Calculated properties

formula & symmetry & case & method & remark & result \\
\hline
YGa$_{2}$/AlGaAs$_{2}$(001) contact & - & - & r²SCAN with HSE06 band edges & this method failed its lab check & electron barrier height 0.90 eV; hole barrier height 0.84 eV \\
LaPt2Au4 & I4/mmm & 197Au Mössbauer spectrum & r²SCAN & - & quadrupole splitting ΔE$_{Q}$ of Au 2.91 mm/s; EFG V$_{zz}$ (Au) 23.9 ×10²¹ V/m²; EFG asymmetry parameter η at the Au site 0.97 \\
monolayer BiOI on Fe(110) & - & - & r²SCAN+rVV10 with HSE06 band edges & this method failed a lab check: a barrier's change between two contacts, against spectra & electron barrier height -0.684 eV \\
La1 O14 P5 & #14 & at 300 kelvin & r²SCAN & - & lattice thermal conductivity (k$_{L}$) 1.3 W/m-K; k$_{L}$ (no isotope scattering) 1.3 W/m-K; phonon thermal conductivity for a grain size of 100 nm 1.2 W/m-K; thermal diffusivity of the lattice 0.66 mm²/s; anharmonic phonon linewidth as a percentage of phonon frequency (weighted by heat capacity) 2.3 \\
Cu1 Ni1 O7 P2 & #5 & at 300 kelvin & r²SCAN+U & - & lattice thermal conductivity κ$_{L}$ in the a direction 1.2 W/m-K \\
Br4 Gd3 Np1 O4 & #38 & - & r²SCAN+rVV10 & - & out-of-plane distance between a layer's outermost nuclei 5.63 angstrom; single-layer strain on separation from the parent crystal -0.9 % \\
Ba1 Ge2 O5 & #64 & neutral Ge vacancy (VGe), Wyckoff site 8f, x = 0, y = -0.0, z = 0.36, Ge-rich chemical potential & r²SCAN & - & defect formation energy (no ionic relaxation) 10.77 eV; change in net magnetisation 2 Bohr magnetons \\
LiAuF$_{4}$ (lithium gold fluoride) & #15 & F vacancy (VF), at (0.13, 0.34, 0.18), Wyckoff 8f & DD-RSH-CAM & - & acceptor level (0/1−) above E$_{v}$ 6.17 eV; acceptor level (0/1−) below E$_{c}$ 1.86 eV \\